Computed values

Nb2Zn3Ga [R-3m, No. 166], Zr_Nb, 1 in every 8 substituted
functional: MS1
near-Fermi-level density of states (DOS, window half-width ≈ 0.4 eV): 0.451 states/eV per atom

Sn3SiGe4 [Amm2, No. 38], V_Ge⁰ (site 3 of 3), 32-site supercell
functional: vdW-DF-cx
near-Fermi-level density of states (DOS, window half-width ≈ 0.4 eV): 0.238 states/eV per atom

La2Ir3NiP4 [P-4m2, No. 115], V_Ir⁰ (5-fold site), 40-site supercell
functional: GGA-PBEsol
near-Fermi-level density of states (DOS, window half-width ≈ 0.4 eV): 0.524 states/eV per atom

V3Al [Pm-3n], Ir substituting for Al, 1 in 8
functional: r²SCAN
near-Fermi-level density of states (DOS, window half-width ≈ 0.4 eV): 1.181 states/eV per atom
DOS spin polarization near E_F: -8.40 %
maximum spin magnetic moment on a single atom: 0.342 μB

MgYAu2 [P63/mmc, No. 194], Ag_Mg, 1 in every 8 substituted
functional: HSEsol
near-Fermi-level density of states (DOS, window half-width ≈ 0.4 eV): 0.444 states/eV per atom

MnPd4Cu2Ni2 [Imm2, No. 44]
functional: GGA-PBEsol
remark: doubtful: the average over energy may be far from the value at the Fermi level itself, and can even change the other way
near-Fermi-level density of states (DOS, window half-width ≈ 0.4 eV): 1.097 states/eV per atom
DOS spin polarization near E_F: -6.07 %

Ti3S5Te [P3m1, No. 156], Sb_Te, 1 in every 4 substituted
functional: MS0
near-Fermi-level density of states (DOS, window half-width ≈ 0.4 eV): 0.318 states/eV per atom

Ta16AgAu [C2/m]
functional: GGA-PBEsol
near-Fermi-level density of states (DOS, window half-width ≈ 0.4 eV): 0.853 states/eV per atom
Voigt–Reuss–Hill shear modulus: 69.73 GPa
Young's modulus (Voigt–Reuss–Hill average): 188.0 GPa
highest Γ-point phonon frequency of the simulation cell: 180.8 cm^-1
energy of mixing ΔE_mix (reference states: Ta8Au and Ta8Ag, both in space group I4/mmm): -1.415 meV atom⁻¹
isotropic Poisson ratio (VRH): 0.348

Sc4Rh7Ge6 [Im-3m, No. 229]
functional: HSE12s
near-Fermi-level density of states (DOS, window half-width ≈ 0.4 eV): 0.335 states/eV per atom

BaPd2P4 [I4/mmm, No. 139], O_P, 1 in every 16 substituted
functional: MN15-L
near-Fermi-level density of states (DOS, window half-width ≈ 0.4 eV): 0.228 states/eV per atom

A15 Ta3Au [Pm-3n], Be substituting for Au, 1 in 8
functional: rMS-RPBEl
near-Fermi-level density of states (DOS, window half-width ≈ 0.4 eV): 0.991 states/eV per atom

Ca2Au3Ga4Al [C222, No. 21], Ge_Ga (site 2 of 3), 1 in every 12 substituted
functional: HSE
near-Fermi-level density of states (DOS, window half-width ≈ 0.4 eV): 0.335 states/eV per atom